Computed values

At the optB86b-vdW level, NiSi2Sr (No. 166) shows an average DOS within approximately ±0.2 eV of the Fermi level of 0.319 states/eV per atom and a mean Fermi speed of 6.396 10⁵ m/s.
At the PBEsol level, MgPt6Sn (No. 123) shows an average DOS within approximately ±0.2 eV of the Fermi level of 0.680 states/eV per atom, a VRH shear modulus G of 84.00 GPa, an aggregate Young's modulus Y (VRH) of 223.8 GPa, an elastic constant C11 of 306.6 GPa, an elastic constant C12 of 181.0 GPa and an elastic constant C13 of 181.8 GPa.
According to HSE06, B4TiY (No. 191) has an average DOS within approximately ±0.2 eV of the Fermi level of 0.206 states/eV per atom, a VRH shear modulus G of 227.6 GPa, an aggregate Young's modulus Y (VRH) of 504.2 GPa, an elastic constant C11 of 551.2 GPa, an elastic constant C12 of 33.70 GPa and an elastic constant C13 of 81.63 GPa.
According to PBEsol, VRu5 (Cmmm) (on the lattice of VNi5) has an average DOS within approximately ±0.2 eV of the Fermi level of 0.805 states/eV per atom.
According to AM05, InRuSc2 (No. 123) (under 1.5 GPa pressure) has an average DOS within approximately ±0.2 eV of the Fermi level of 0.357 states/eV per atom and a mean Fermi speed of 5.412 10⁵ m/s.
At the HSE06 level, C2Hf3S2Sc (No. 156) shows an average DOS within approximately ±0.2 eV of the Fermi level of 0.262 states/eV per atom.
At the SCAN level, InO2Y (No. 194) shows an average DOS within approximately ±0.2 eV of the Fermi level of 0.197 states/eV per atom.
At the HSE06 level, Ta2B (R3m) (on the lattice of Zr2B) shows an average DOS within approximately ±0.2 eV of the Fermi level of 0.633 states/eV per atom.
According to LDA, AlCaZn (No. 129) has an average DOS within approximately ±0.2 eV of the Fermi level of 0.499 states/eV per atom.
At the WC level, Ti2Sn (P63/mmc) (remark: doubtful) shows an average DOS within approximately ±0.2 eV of the Fermi level of 0.564 states/eV per atom.
According to optB88-vdW, ordered Ta0.75Nb0.25W (No. 123) has an average DOS within approximately ±0.2 eV of the Fermi level of 0.696 states/eV per atom.
According to HSE06, FeV4W3 (No. 229) (shear strain of +3.6% between the [110] and [001] directions) has an average DOS within approximately ±0.2 eV of the Fermi level of 0.368 states/eV per atom, an energy relative to the unstrained structure of 3.818 meV/atom and a shearing stress of 3.090 GPa.
According to BEEF-vdW, IrNiPtTa (No. 119) has an average DOS within approximately ±0.2 eV of the Fermi level of 0.738 states/eV per atom and a mean Fermi speed of 3.307 10⁵ m/s.
At the HSE06 level, Cr4Ru (No. 87) (under biaxial strain of -1% in the (001) plane) shows an average DOS within approximately ±0.2 eV of the Fermi level of 0.695 states/eV per atom, an energy relative to the unstrained structure of 4.410 meV/atom and a mean in-plane stress σ∥ (positive = tensile) of -6.351 GPa.
According to HISS, hexagonal iron germanide (No. 191) (under biaxial strain of -1.5% in the (10-10) plane) has an average DOS within approximately ±0.2 eV of the Fermi level of 0.243 states/eV per atom, a spin polarization ratio near the Fermi energy of 4.55 % and a largest local magnetic moment (spin contribution) of 2.924 μ_B. When unstrained FeGe (hexagonal, P6/mmm) is measured, the ordered moment is 1.67 μB (for Fe, 4.2 K).
According to r2SCAN, IrRhZnAl (F-43m) (-2.4% biaxial strain in the (110) plane, other dimensions held) has an average DOS within approximately ±0.2 eV of the Fermi level of 0.224 states/eV per atom, a mean Fermi speed of 10.01 10⁵ m/s, an energy relative to the unstrained structure of 27.61 meV/atom and a mean in-plane stress σ∥ (positive = tensile) of -14.78 GPa.
According to r2SCAN, vanadium disulfide (No. 186) has an average DOS within approximately ±0.2 eV of the Fermi level of 0.366 states/eV per atom, a spin polarization ratio near the Fermi energy of 73.39 % and a largest local magnetic moment (spin contribution) of 1.168 μ_B.
According to MS0, As2SSc3 (No. 71) (-3% biaxial strain in (100), no Poisson relaxation) (remark: doubtful: the average over energy may be far from the value at the Fermi level itself, and can even change the other way) has an average DOS within approximately ±0.2 eV of the Fermi level of 0.262 states/eV per atom.
According to optB86b-vdW, AsBiSr (No. 63) has an average DOS within approximately ±0.2 eV of the Fermi level of 0.372 states/eV per atom.
At the PBEsol level, BaCu2Rh (No. 166) shows an average DOS within approximately ±0.2 eV of the Fermi level of 0.515 states/eV per atom, a mean Fermi speed of 4.706 10⁵ m/s, a VRH shear modulus G of 25.21 GPa, an aggregate Young's modulus Y (VRH) of 67.74 GPa, an elastic constant C11 of 172.9 GPa and an elastic constant C12 of 77.61 GPa.
At the r²SCAN+rVV10 level, Cr3N2 (No. 166) (under uniaxial strain of -0.8% in the [1-100] direction) shows an average DOS within approximately ±0.2 eV of the Fermi level of 0.689 states/eV per atom, an energy relative to the unstrained structure of 0.876 meV/atom and a uniaxial stress (+ tensile, − compressive) of -4.169 GPa.
According to LDA, L21 AlCu2Ti (uniaxial [110] strain of +3%, laterally clamped) has an average DOS within approximately ±0.2 eV of the Fermi level of 0.421 states/eV per atom, a mean Fermi speed of 4.979 10⁵ m/s, an energy relative to the unstrained structure of 9.769 meV/atom and a uniaxial stress (+ tensile, − compressive) of 7.752 GPa.
At the r2SCAN level, LaRuCoAs2 (I-4m2) shows an average DOS within approximately ±0.2 eV of the Fermi level of 0.449 states/eV per atom, a free-carrier plasma energy averaged over all directions of 3.591 eV, a bare in-plane plasma frequency ωp,ab of 3.345 eV, an ωp ∥ c of 4.037 eV, an orientation-averaged ρλ product of 18.59 10⁻¹⁶ Ω m² and a basal-plane ρλ of 22.76 10⁻¹⁶ Ω m².
According to LDA, B2 PdAl (Pm-3m) (+3.38% shear strain between [110] and [001]) has an average DOS within approximately ±0.2 eV of the Fermi level of 0.316 states/eV per atom and a mean Fermi speed of 10.40 10⁵ m/s.
According to r2SCAN, CNbSiTi (No. 186) has an average DOS within approximately ±0.2 eV of the Fermi level of 0.402 states/eV per atom.
At the HSE06 level, AgLu2Sn (No. 225) shows an average DOS within approximately ±0.2 eV of the Fermi level of 0.613 states/eV per atom and a mean Fermi speed of 4.714 10⁵ m/s.
According to PBEsol, NbAuAl (P-6m2) has an average DOS within approximately ±0.2 eV of the Fermi level of 0.636 states/eV per atom, a mean Fermi speed of 2.882 10⁵ m/s, a free-carrier plasma energy averaged over all directions of 3.151 eV, a bare in-plane plasma frequency ωp,ab of 3.292 eV, an ωp ∥ c of 2.850 eV and an orientation-averaged ρλ product of 15.85 10⁻¹⁶ Ω m².
According to r2SCAN, CN3RuW3 (No. 38) has an average DOS within approximately ±0.2 eV of the Fermi level of 0.431 states/eV per atom.
At the SCAN level, AuMg3Pt2 (No. 123) (under biaxial strain of +0.75% in the (110) plane) shows an average DOS within approximately ±0.2 eV of the Fermi level of 0.226 states/eV per atom.
At the AM05 level, CN2Nb2V (No. 38) shows an average DOS within approximately ±0.2 eV of the Fermi level of 0.502 states/eV per atom.
At the LDA level, CrGa2S4 (No. 164) (under biaxial strain of -1.5% in the (0001) plane) shows an average DOS within approximately ±0.2 eV of the Fermi level of 0.618 states/eV per atom, a spin polarization ratio near the Fermi energy of 42.88 % and a largest local magnetic moment (spin contribution) of 2.728 μ_B.
At the PBEsol+SOC level, YZr5Al4 (P4/mmm) (remark: doubtful: the average over energy may be far from the value at the Fermi level itself, and can even change the other way) shows an average DOS within approximately ±0.2 eV of the Fermi level of 0.918 states/eV per atom.